Task: estimate the rev-vdW-DF2 result for the reaction CHCH(CH)O* + O* → CHCH(C)O* + OH* on the Ir(211) surface.
Answer: C-H distance in the transition state (breaking bond) 1.38 Å, H-O distance in the transition state (forming bond) 1.25 Å, magnitude of the transition state's imaginary frequency (rigid slab) 1556 cm-1, net Bader charge on the adsorbate in the transition state -1.34 e and zero-point correction to the forward barrier -0.15 eV

Task: estimate the rev-vdW-DF2 result for the reaction cyclo[CH2CH2CH2CHCH2CH2CHCH]* → cod* + H* on Al/Ir-terminated IrAl(110) (cod: 1,5-cyclooctadiene) (remark: the barrier may be too low, as DFT didn't follow the whole path).
Answer: C-H distance in the transition state (breaking bond) 1.53 Å, magnitude of the transition state's imaginary frequency (rigid slab) 495 cm-1, net Bader charge on the adsorbate in the transition state -0.36 e and zero-point correction to the forward barrier -0.13 eV

Q: What does rev-vdW-DF2 give for the reaction cyclo[CH2CH2CH2CH2CH2CH]* → cyclo[CH2CH2CH2CH2CHCH]* + H* on Si-terminated TiSi(210) (axes b < c < a)?
A: The C-H distance in the transition state (breaking bond) is 1.50 Å, the magnitude of the transition state's imaginary frequency (rigid slab) is 790 cm-1, the net Bader charge on the adsorbate in the transition state is -0.42 e and the zero-point correction to the forward barrier is -0.14 eV.

Q: What does rev-vdW-DF2 give for the reaction acac* → CH3C(O)CHC(CH2)O* + H* on Si-terminated PtSi(011) (axes b < a < c) (acac: acetylacetonate)?
A: The C-H distance in the transition state (breaking bond) is 1.44 Å, the magnitude of the transition state's imaginary frequency (rigid slab) is 957 cm-1, the net Bader charge on the adsorbate in the transition state is -1.53 e and the zero-point correction to the forward barrier is -0.14 eV.

Q: What does rev-vdW-DF2 give for the reaction CH3NH* → CH2NH* + H* on Sc/Si-terminated ScSi(010) (axes c < a < b)?
A: The C-H distance in the transition state (breaking bond) is 1.97 Å, the magnitude of the transition state's imaginary frequency (rigid slab) is 649 cm-1, the net Bader charge on the adsorbate in the transition state is -1.06 e and the zero-point correction to the forward barrier is -0.19 eV.

Q: What does rev-vdW-DF2 give for CH$_3$OH* → CH$_2$OH* + H* on the Si-terminated CoSi$_2$(111) surface?
A: The C-H distance in the transition state (breaking bond) is 1.47 Å, the magnitude of the transition state's imaginary frequency (rigid slab) is 837 cm-1, the net Bader charge on the adsorbate in the transition state is -0.30 e and the zero-point correction to the forward barrier is -0.14 eV.

Task: estimate the rev-vdW-DF2 result for CNC(CH3)NC* → CNC(CH2)NC* + H* on Rh(111) already carrying 9.9 × 10¹⁴ O adatoms/cm² (1.01 nm² cell) (remark: the layer rearranges into a higher form than its reference, and a lower one may exist; the search may have missed a lower arrangement of the layer).
Answer: C-H distance in the transition state (breaking bond) 1.86 Å, magnitude of the transition state's imaginary frequency (rigid slab) 262 cm-1, net Bader charge on the adsorbate in the transition state -0.32 e and zero-point correction to the forward barrier -0.17 eV

Q: What does rev-vdW-DF2 give for the dissociation of adsorbed CH$_2$C(O)CC(C)O into adsorbed CHC(O)CC(C)O and H on Mo(321)?
A: The C-H distance in the transition state (breaking bond) is 1.54 Å, the magnitude of the transition state's imaginary frequency (rigid slab) is 1066 cm-1, the net Bader charge on the adsorbate in the transition state is -3.18 e and the zero-point correction to the forward barrier is -0.13 eV.

Q: What does rev-vdW-DF2 give for CH$_2$CC(a) → CHCC(a) + H(a) on CoSi(100)-Co/Si?
A: The C-H distance in the transition state (breaking bond) is 1.51 Å, the magnitude of the transition state's imaginary frequency (rigid slab) is 729 cm-1, the net Bader charge on the adsorbate in the transition state is -2.15 e and the zero-point correction to the forward barrier is -0.12 eV.

Task: estimate the rev-vdW-DF2 result for CH$_3$CH* → CH$_2$CH* + H* on the Al-terminated RuAl(100) surface.
Answer: C-H distance in the transition state (breaking bond) 1.77 Å, magnitude of the transition state's imaginary frequency (rigid slab) 631 cm-1, net Bader charge on the adsorbate in the transition state -1.58 e and zero-point correction to the forward barrier -0.15 eV

Task: estimate the rev-vdW-DF2 result for the surface reaction CHCHCCHC(ads) → CHCCCHC(ads) + H(ads) on C49-TiSi$_2$(021) with Si termination (lattice parameters a < c < b) (remark: the saddle has no imaginary mode on a rigid slab).
Answer: C-H distance in the transition state (breaking bond) 2.62 Å, net Bader charge on the adsorbate in the transition state -3.28 e and zero-point correction to the forward barrier -0.20 eV

Q: What does rev-vdW-DF2 give for the dissociation of adsorbed CHCH$_2$CHC into adsorbed CCH$_2$CHC and H on Ru(0001)?
A: The C-H distance in the transition state (breaking bond) is 1.59 Å, the magnitude of the transition state's imaginary frequency (rigid slab) is 758 cm-1, the net Bader charge on the adsorbate in the transition state is -0.90 e and the zero-point correction to the forward barrier is -0.11 eV.

Q: What does rev-vdW-DF2 give for the dissociation of adsorbed CHC(O)CH$_2$O into adsorbed CHC(O)CHO and H on Cu(111)?
A: The C-H distance in the transition state (breaking bond) is 1.69 Å, the magnitude of the transition state's imaginary frequency (rigid slab) is 764 cm-1, the net Bader charge on the adsorbate in the transition state is -1.33 e and the zero-point correction to the forward barrier is -0.20 eV.

Q: What does rev-vdW-DF2 give for the reaction CH$_3$CH(CH$_2$)NC* + O* → CH$_3$C(CH$_2$)NC* + OH* on the Ni(111) surface?
A: The C-H distance in the transition state (breaking bond) is 1.38 Å, the H-O distance in the transition state (forming bond) is 1.22 Å, the magnitude of the transition state's imaginary frequency (rigid slab) is 1449 cm-1, the net Bader charge on the adsorbate in the transition state is -1.14 e and the zero-point correction to the forward barrier is -0.15 eV.

Task: estimate the rev-vdW-DF2 result for cyclo[CH$_2$CH$_2$CH$_2$CH$_2$CH$_2$]_ads → cyclo[CH$_2$CH$_2$CH$_2$CH$_2$CH]_ads + H_ads at the Al/Co-terminated CoAl(110) surface.
Answer: C-H distance in the transition state (breaking bond) 1.62 Å, magnitude of the transition state's imaginary frequency (rigid slab) 902 cm-1, net Bader charge on the adsorbate in the transition state -0.29 e and zero-point correction to the forward barrier -0.13 eV

Q: What does rev-vdW-DF2 give for the surface reaction cyclo[CH$_2$CH$_2$CH$_2$CH$_2$CH](ads) → cyclo[CH$_2$CH$_2$CH$_2$CHCH](ads) + H(ads) on Co(0001)?
A: The C-H distance in the transition state (breaking bond) is 1.44 Å, the magnitude of the transition state's imaginary frequency (rigid slab) is 759 cm-1, the net Bader charge on the adsorbate in the transition state is -0.33 e and the zero-point correction to the forward barrier is -0.11 eV.

Q: What does rev-vdW-DF2 give for CH$_3$OH* → CH$_2$OH* + H* on the Si-terminated NiSi$_2$(111) surface?
A: The C-H distance in the transition state (breaking bond) is 1.54 Å, the magnitude of the transition state's imaginary frequency (rigid slab) is 1197 cm-1, the net Bader charge on the adsorbate in the transition state is -0.30 e and the zero-point correction to the forward barrier is -0.17 eV.

Q: What does rev-vdW-DF2 give for CH$_3$CCH* → CH$_2$CCH* + H* on the Al-terminated θ-CuAl$_2$(001) surface?
A: The C-H distance in the transition state (breaking bond) is 1.70 Å, the magnitude of the transition state's imaginary frequency (rigid slab) is 1002 cm-1, the net Bader charge on the adsorbate in the transition state is -2.42 e and the zero-point correction to the forward barrier is -0.18 eV.

Task: estimate the rev-vdW-DF2 result for CH$_3$CHCHC* → CH$_2$CHCHC* + H* on the Si-terminated NbSi$_2$(10$\bar{1}$2) surface.
Answer: C-H distance in the transition state (breaking bond) 1.72 Å, magnitude of the transition state's imaginary frequency (rigid slab) 524 cm-1, net Bader charge on the adsorbate in the transition state -1.93 e and zero-point correction to the forward barrier -0.16 eV

Task: estimate the rev-vdW-DF2 result for HCO* → CO* + H* on the Al-terminated Al$_3$Ti(110) surface.
Answer: C-H distance in the transition state (breaking bond) 1.45 Å, magnitude of the transition state's imaginary frequency (rigid slab) 447 cm-1, net Bader charge on the adsorbate in the transition state -1.55 e and zero-point correction to the forward barrier -0.14 eV

Task: estimate the rev-vdW-DF2 result for the reaction Ni(dmap)2* → Ni(CH3N(CH3)CH2C(CH3)O)(dmap)* + H* on Al/Ni-terminated NiAl(110) (dmap: 1-dimethylamino-2-propoxide).
Answer: C-H distance in the transition state (breaking bond) 1.67 Å, magnitude of the transition state's imaginary frequency (rigid slab) 795 cm-1, net Bader charge on the adsorbate in the transition state -1.02 e and zero-point correction to the forward barrier -0.19 eV

Task: estimate the rev-vdW-DF2 result for the reaction Rh(C2H4)2(Cp)* → Rh(cyclo[CCHCHCHCH])(C2H4)2* + H* on Al/Rh-terminated RhAl(110).
Answer: C-H distance in the transition state (breaking bond) 1.59 Å, magnitude of the transition state's imaginary frequency (rigid slab) 618 cm-1, net Bader charge on the adsorbate in the transition state -0.14 e and zero-point correction to the forward barrier -0.17 eV

Task: estimate the rev-vdW-DF2 result for dissociation of adsorbed Ir(CH$_2$CHCH$_2$)$_2$ into adsorbed Ir(CH$_2$CHCH$_2$)(CH$_2$CHCH) and an adsorbed H atom on Si-terminated IrSi(011) (axes b < a < c).
Answer: C-H distance in the transition state (breaking bond) 1.33 Å, magnitude of the transition state's imaginary frequency (rigid slab) 223 cm-1, net Bader charge on the adsorbate in the transition state -0.74 e and zero-point correction to the forward barrier -0.21 eV

Q: What does rev-vdW-DF2 give for the reaction CH3CHCHC(CH3)O* → CH3CCHC(CH3)O* + H* on Al/Sc-terminated Al3Sc(111)?
A: The C-H distance in the transition state (breaking bond) is 1.72 Å, the magnitude of the transition state's imaginary frequency (rigid slab) is 1015 cm-1, the net Bader charge on the adsorbate in the transition state is -2.20 e and the zero-point correction to the forward barrier is -0.19 eV.

Task: estimate the rev-vdW-DF2 result for CH$_3$CH(CH$_2$)CH$_3$* ⟶ CH$_3$CH(CH)CH$_3$* + H* at the Al-terminated (110) facet of γ-phase TiAl.
Answer: C-H distance in the transition state (breaking bond) 1.52 Å, magnitude of the transition state's imaginary frequency (rigid slab) 1031 cm-1, net Bader charge on the adsorbate in the transition state -1.50 e and zero-point correction to the forward barrier -0.20 eV

Q: What does rev-vdW-DF2 give for the reaction CH2C* → CHC* + H* on Mo/N-terminated β-Mo2N(001) (remark: the program warned about an electronic state)?
A: The C-H distance in the transition state (breaking bond) is 1.72 Å, the magnitude of the transition state's imaginary frequency (rigid slab) is 711 cm-1, the net Bader charge on the adsorbate in the transition state is -1.26 e and the zero-point correction to the forward barrier is -0.14 eV.

Q: What does rev-vdW-DF2 give for CH$_3$C(C)CH$_2$* → CH$_2$C(C)CH$_2$* + H* on the Al-terminated Al$_3$Ta(110) surface?
A: The C-H distance in the transition state (breaking bond) is 1.91 Å, the magnitude of the transition state's imaginary frequency (rigid slab) is 481 cm-1, the net Bader charge on the adsorbate in the transition state is -2.71 e and the zero-point correction to the forward barrier is -0.19 eV.

Q: What does rev-vdW-DF2 give for the reaction dmap* → CH3N(CH3)CH2C(CH3)O* + H* on Ni/Si-terminated NiSi(111) precovered with 10.4 O per nm² (1.16 nm² cell, dmap: 1-dimethylamino-2-propoxide) (remark: the layer has a lower arrangement that the search missed; the surface itself rearranges; the layer rearranges into a lower form than its reference; the search may have missed a lower arrangement of the layer; may include a further rebuilding of the surface)?
A: The C-H distance in the transition state (breaking bond) is 2.18 Å, the magnitude of the transition state's imaginary frequency (rigid slab) is 424 cm-1 and the net Bader charge on the adsorbate in the transition state is -0.67 e.

Task: estimate the rev-vdW-DF2 result for the reaction Ru(acac)* → Ru(CH3C(O)CC(CH3)O)* + H* on Ru/Si-terminated CsCl-type RuSi(110) (acac: acetylacetonate) (remark: the barrier may be too low, as DFT didn't follow the whole path).
Answer: C-H distance in the transition state (breaking bond) 1.56 Å, magnitude of the transition state's imaginary frequency (rigid slab) 679 cm-1, net Bader charge on the adsorbate in the transition state -1.34 e and zero-point correction to the forward barrier -0.19 eV

Task: estimate the rev-vdW-DF2 result for CH$_2$NH* → CHNH* + H* on the Si-terminated Mo$_3$Si(110) surface.
Answer: C-H distance in the transition state (breaking bond) 1.59 Å, magnitude of the transition state's imaginary frequency (rigid slab) 608 cm-1, net Bader charge on the adsorbate in the transition state -1.03 e and zero-point correction to the forward barrier -0.18 eV